{"compound": "Ru", "space_group": "P63/mmc", "system": "cleavage through a sheet of Ni on Ru sites in the (0001) plane, 3.95 Ni per nm² or 1 per 4 primitive cells of the plane, neutral cell, cut between atomic planes 2.13 Å apart", "method": "r2SCAN meta-GGA", "traction (at a rigid opening of 2.2 Å) [GPa]": 7.17}